## K3ReCl7 (Cm, no. 8)
r2SCAN+rVV10 results
b-axis hole mass m_h,b: 16 m_e
hole effective mass m_h* at 5° from the (100) normal: 35 m_e

## Ca3PtSi3 (C2/m, no. 12)
DFT-r2SCAN results
per-atom electron population of the occupied Pt(5d) states: 9.1
barycentre of the filled part of the Pt 5d band referenced to the Fermi energy: -3.71 eV
per-atom electron population of the occupied Si(3p) states: 3.5
barycentre of the filled part of the Si 3p band referenced to the Fermi energy: -2.60 eV